LaScO3 (space group P2_1/m)
functional: r²SCAN
enthalpy of formation: -3.74 eV atom⁻¹

MnPtCu2 (space group I4/mmm)
functional: r2SCAN+rVV10
remark: doubtful: it includes the strain energy of another functional's geometry
enthalpy of formation: -0.32 eV atom⁻¹

Ir2Ni5Pt7Ag2 (space group I-42m)
functional: PET-OMat-S (machine-learned potential)
enthalpy of formation: 0.05 eV atom⁻¹

Ga2S2Te (space group R-3m), sheet, 1 layer
functional: DFT-LDA
remark: doubtful: it includes the strain energy of another functional's geometry
enthalpy of formation: -0.43 eV atom⁻¹

MnAgZn (space group P4/nmm)
functional: optPBE-vdW
remark: doubtful: it includes the strain energy of another functional's geometry
enthalpy of formation: 0.03 eV atom⁻¹

ordered Sn0.25Ge0.75Se2 (space group C2)
functional: BEEF-vdW
enthalpy of formation: -0.28 eV atom⁻¹

Ba2HfSe4 (space group P21/m)
functional: BEEF-vdW
remark: doubtful: it includes the strain energy of another functional's geometry
enthalpy of formation: -1.78 eV atom⁻¹

Hf2IrPd (space group Cmcm)
functional: r²SCAN
enthalpy of formation: -0.88 eV atom⁻¹

ScPtAgZn (space group F-43m)
functional: DFT-LDA
remark: doubtful: it includes the strain energy of another functional's geometry
enthalpy of formation: -0.61 eV atom⁻¹

BaCrO4 (space group I4_1/a)
functional: GGA-PBEsol
enthalpy of formation: -2.46 eV atom⁻¹
lab value: BaCrO4 (Pnma): formation enthalpy = -348.8 kcal/mol, or -2.521 eV/atom (298 K)

Mg6AgAl (space group I4/mmm)
functional: MACE-MPA-0 (machine-learned potential)
enthalpy of formation: -0.04 eV atom⁻¹

PtHg4Cu3 (space group Pmmm)
functional: r2SCAN-L
remark: doubtful: it includes the strain energy of another functional's geometry
enthalpy of formation: 0.22 eV atom⁻¹